Calculated properties

With HSE06 hybrid DFT, we obtain for strontium hexaferrite (SrM) a formation energy from the elements of -1.84 eV per atom.
With HSE06 hybrid DFT, we obtain for livingstonite (HgSb4S8) a formation energy from the elements of -0.24 eV per atom.
With BLYP, we obtain for spinel CdCr2S4 (Fd-3m) a formation energy from the elements of -0.76 eV per atom.
With r2SCAN+D3, we obtain for orthorhombic Ba2BiInSe5 (Cmc2_1, no. 36) a formation energy from the elements of -1.46 eV per atom.